| compound | symmetry | theory | remark | formation energy per atom [eV/atom] |
|---|---|---|---|---|
| orthorhombic TaCuRb2Se4 | Fddd | HSE06 | - | -1.11 |
| monoclinic TiWZr2Te8 | C2/m | PET-OMat-S (machine-learned potential) | doubtful: it includes the strain energy of another functional's geometry | -0.57 |
| orthorhombic SnCuAg2 | Pmmn | r2SCAN | - | 0.08 |
| orthorhombic Pt3Ti3Ta2 | Cmmm | PBEsol | - | -0.62 |